DFT results

crystal; symmetry; method; me* [m0]
Mg2GeZnO4; Pmm2, orthorhombic; HSE06; 0.40